Computed values

At the PBEsol ΔSCF on HSE06 geometries level, a Hf atom (bonded to 6 O at 1.96 to 2.16 Å; 5.5 Å from the defect's centre; 1.4 Å into the amorphous HfO2 from the SiO2/HfO2 interface nearest the channel's lower face) at interstitial H (charge +1; 1.5 Å into the amorphous SiO2 from the Si/SiO2 interface at the channel's lower face) in a stack of HfO2-on-SiO2 dielectric stack on the (110) surface of silicon (remark: atoms' shifts narrowly missed their lab check; one small model of the interface; without the defect, a final state kept from drawing electrons into an empty level; a final state kept from drawing electrons into an empty level; the frozen core made Hf's shifts 21% too large in test molecules) shows a ΔEB(Hf 4f) relative to the same atom in the defect-free system of 0.09 eV, a Hf 4f core-level shift in the initial-state approximation, with respect to the same atom in the absence of the defect of 0.10 eV and a final-state (screening) contribution to the Hf 4f binding energy shift relative to the same atom in the defect-free structure of -0.01 eV.
According to PBEsol ΔSCF on r2SCAN geometries, a Hf vacancy defect complexed with P replacing Si (VHf–PSi) in zircon-type hafnium orthosilicate (charge -1, atom: Hf with 7 O at 1.96 to 2.22 Å, 3.6 Å from the defect) (remark: such values missed their lab check, which had only other elements; the frozen core may make Hf's shifts 10 to 20% too large) has a ΔBE(Hf 4f) vs. defect-free bulk of -0.49 eV.
According to PBEsol ΔSCF on HSE06 geometries, a Hf atom (bonded to 6 O at 1.99 to 2.31 Å; 5.5 Å from the defect's centre; 1.4 Å into the orthorhombic Hf0.5Zr0.5O2 from the interface) at an O vacancy with added 2 H (charge +4; 0.4 Å into the amorphous SiO2 from the interface) in a stack of (100)-oriented orthorhombic Hf0.5Zr0.5O2 on amorphous SiO2 (remark: atoms' shifts narrowly missed their lab check; one small model of the interface; the alloy is an ordered stand-in; the passivant doesn't stay bonded at the defect; the frozen core made Hf's shifts 21% too large in test molecules) has a hafnium 4f binding-energy shift relative to the mean line inside defect-free orthorhombic Hf0.5Zr0.5O2 of 0.78 eV, an initial-state part of the Hf 4f shift relative to the mean line inside the orthorhombic Hf0.5Zr0.5O2 without the defect of 0.65 eV and a screening part of the Hf 4f XPS chemical shift, measured from the mean line position within the orthorhombic Hf0.5Zr0.5O2 with the defect absent of 0.13 eV.
At the PBEsol ΔSCF on HSE06 geometries level, a Hf atom (bonded to 5 O at 2.02 to 2.18 Å; 2.1 Å from the defect's centre; 2.5 Å into the amorphous HfO2 from the interface) at an O vacancy (charge 0; 2.7 Å into the amorphous HfO2 from the interface) in a stack of HfO2 on (001)-oriented Si (remark: atoms' shifts narrowly missed their lab check; one small model of the interface; the frozen core made Hf's shifts 21% too large in test molecules) shows a Hf 4f core-level shift with respect to the mean binding energy in the interior of a-HfO2 without the defect of -0.55 eV, an initial-state Hf 4f CLS vs. the mean line of the defect-free a-HfO2 interior of -0.09 eV and a Hf 4f final-state shift, referenced to the mean peak position in the interior of the pristine amorphous HfO2 of -0.46 eV.
According to PBEsol ΔSCF on HSE06+D3(BJ) geometries, a Hf atom (bonded to 1 H at 1.87 Å and 6 O at 2.03 to 2.51 Å; bonded to the added H; 2.7 Å into the amorphous HfO2 from the interface) at interstitial H (charge -1; 1.2 Å into the amorphous HfO2 from the interface) in a stack of amorphous HfO2 on monolayer WSe2 (remark: atoms' shifts narrowly missed their lab check; one small model of the interface; the frozen core made Hf's shifts 21% too large in test molecules) has a ΔEB(Hf 4f) relative to the same atom in the defect-free system of -0.93 eV, a Hf 4f core-level shift in the initial-state approximation, with respect to the same atom in the absence of the defect of -0.82 eV and a final-state (screening) contribution to the Hf 4f binding energy shift relative to the same atom in the defect-free structure of -0.11 eV.
According to HSE06 ΔSCF, a Hf atom (bonded to 5 O at 2.04 to 2.40 Å and 1 N at 2.04 Å; bonded to the added N; 2.4 Å into the amorphous HfO2 from the interface) at an O vacancy with added N (charge -1; 1.0 Å into the amorphous HfO2 from the interface) in a stack of amorphous InGa3Zn2O8 capped with amorphous HfO2 (remark: atoms' shifts narrowly missed their lab check; one small model of the interface; the frozen core made Hf's shifts 21% too large in test molecules) has a Hf 4f core-level shift with respect to the mean binding energy in the interior of a-HfO2 without the defect of -0.66 eV.
According to PBEsol ΔSCF on r2SCAN geometries, an O vacancy defect complexed with Sr replacing Hf (VO–SrHf) in ordered Hf0.5Zr0.5O2 in Pc, monoclinic (polar orthorhombic phase, Hf and Zr in alternate (001) planes, charge -2, on the O site with 2 Hf at 2.04 to 2.13 Å and 1 Zr at 2.17 Å, atom: Hf with 6 O at 2.03 to 2.24 Å, 2.2 Å from the defect) (remark: such values missed their lab check, which had only other elements; the frozen core may make Hf's shifts 10 to 20% too large) has a ΔBE(Hf 4f) vs. defect-free bulk of -0.80 eV.
According to HSE06 ΔSCF on r2SCAN geometries, an O vacancy defect complexed with Lu replacing Hf (VO–LuHf) in monoclinic hafnium dioxide in P21/c, monoclinic (charge +1, on the O site with 3 Hf at 2.04 to 2.14 Å, atom: Hf with 6 O at 2.02 to 2.15 Å, 2.3 Å from the defect) (remark: such values missed their lab check, which had only other elements; the frozen core may make Hf's shifts 10 to 20% too large) has a ΔBE(Hf 4f) vs. defect-free bulk of 0.45 eV.
According to HSE06 ΔSCF on r2SCAN geometries, Mg replacing Si complexed with Hf replacing Si (MgSi–HfSi) in beta-trisilicon tetranitride (charge -2, atom: Hf with 5 N at 1.89 to 2.70 Å, part of the defect) (remark: such values missed their lab check, which had only other elements; the frozen core may make Hf's shifts 10 to 20% too large) has a Hf 4f binding energy minus that of hafnium substituting for silicon in charge state 0 of -1.50 eV.